- Cs2LiFeCl6 (space group Fm-3m): LDA (remark: not the ground state) mean electron effective mass 2.85 m_e